DFT results

PBEsol gives titanium incorporated on the tantalum sublattice in TaIrSi (space group Pnma) (substituted fraction x = 1/8) a substitution energy E_sub of -0.61 eV. BEEF-vdW predicts that mercury incorporated on the indium sublattice in Au2CuIn (space group I-4m2) (substituted fraction x = 1/9) (remark: doubtful: it includes the strain energy of another functional's geometry) has a substitution energy E_sub of 0.75 eV. PET-OMat-S (machine-learned potential) gives silicon incorporated on the arsenic sublattice in HfRhAs (space group Pnma) (substituted fraction x = 1/8) a substitution energy E_sub of -0.64 eV. PBEsol predicts that tin incorporated on the bismuth sublattice in CuAu-type LiBi (substituted fraction x = 1/16) has a substitution energy E_sub of 0.14 eV. LDA gives phosphorus incorporated on the tellurium sublattice in ordered Mg0.75Hg0.25Te (space group P-43m) (substituted fraction x = 1/16) (remark: doubtful: it includes the strain energy of another functional's geometry) a substitution energy E_sub of 1.73 eV. LDA predicts that bromine incorporated on the iodine sublattice (3-fold site) in Zr6CI12 (space group R-3) (substituted fraction x = 1/24) (remark: doubtful: it includes the strain energy of another functional's geometry) has a substitution energy E_sub of -0.51 eV. PBEsol gives aluminum incorporated on the zinc sublattice (3-fold site) in Ca3RhZn3 (space group P-1) (substituted fraction x = 1/12) a substitution energy E_sub of -0.56 eV. HSE06 predicts that Na substituting for W in WRh3 (space group P63/mmc) (1 in 6) has a substitution energy E_sub of 2.02 eV. r2SCAN gives manganese incorporated on the palladium sublattice (site 1 of 2) in D022 TaPd3 (substituted fraction x = 1/27) (remark: doubtful: it includes the strain energy of another functional's geometry) a substitution energy E_sub of 0.66 eV. PBEsol gives silver incorporated on the cadmium sublattice (site 2 of 3) in ordered Mg0.125Cd0.875S (space group P3m1) (substituted fraction x = 1/14) a substitution energy E_sub of 1.97 eV. PBEsol gives palladium incorporated on the silver sublattice (next to 3 In and 6 Sr) in SrAgIn (space group P31m) (substituted fraction x = 1/9) a substitution energy E_sub of -0.69 eV. HSE06 gives cadmium incorporated on the chromium sublattice (8-fold site) in Cr4VTe8 (space group P-3m1) (substituted fraction x = 1/8) a substitution energy E_sub of 0.66 eV. r2SCAN+D4 gives Sb substituting for Se (site 2 of 5) in Ga4Al4Te3Se5 (space group P3m1) (1 in 20) (remark: doubtful: it includes the strain energy of another functional's geometry) a substitution energy E_sub of 2.35 eV. r2SCAN+rVV10 predicts that tungsten incorporated on the tantalum sublattice (site 2 of 2) in Ta3Mo8 (space group C2/m) (substituted fraction x = 1/9) (remark: doubtful: it includes the strain energy of another functional's geometry) has a substitution energy E_sub of 0.44 eV. SevenNet-0 (machine-learned potential) gives fluorine incorporated on the oxygen sublattice in cubic CuRh2O4 (substituted fraction x = 1/16) a substitution energy E_sub of -0.79 eV. HSE06 predicts that arsenic incorporated on the phosphorus sublattice (8-fold site) in Sr2HgP2 (space group Cmc21) (substituted fraction x = 1/12) has a substitution energy E_sub of -0.19 eV. r2SCAN+rVV10 gives selenium incorporated on the arsenic sublattice in K2CaMgAs2 (space group P-4m2) (substituted fraction x = 1/8) a substitution energy E_sub of -0.18 eV. HSE06+D3(BJ) gives arsenic incorporated on the tellurium sublattice (next to 2 Mo and 1 W) in ordered W0.25Mo0.75Se1.25Te0.75 (space group P1) (substituted fraction x = 1/6) (remark: doubtful: it includes the strain energy of another functional's geometry) a substitution energy E_sub of 0.82 eV. SOGGA11 predicts that niobium incorporated on the titanium sublattice in C15 TiCo2 (space group Fd-3m) (substituted fraction x = 1/8) has a substitution energy E_sub of 0.53 eV. PBEsol gives Cu substituting for In in L12 Pt3In (space group Pm-3m) (1 in 8) a substitution energy E_sub of 1.50 eV. HSE06 predicts that hafnium incorporated on the strontium sublattice (next to 2 Mg and 5 Zn) in ordered SrMg0.25Zn0.75 (space group Pmm2) (substituted fraction x = 1/16) has a substitution energy E_sub of 1.52 eV. SevenNet-0+D3(BJ) (machine-learned potential) predicts that nitrogen incorporated on the oxygen sublattice (next to 2 Pb) in K2PbO3 (space group Cmc21) (substituted fraction x = 1/18) has a substitution energy E_sub of 4.46 eV. PET-OMat-S (machine-learned potential) predicts that Cu substituting for Ta in L12 TaRh3 (space group Pm-3m) (1 in 8) has a substitution energy E_sub of 2.97 eV. r2SCAN+rVV10 gives copper incorporated on the cobalt sublattice in Co4B6O13 (space group I-43m) (substituted fraction x = 1/8) (remark: not the ground state) a substitution energy E_sub of 1.31 eV.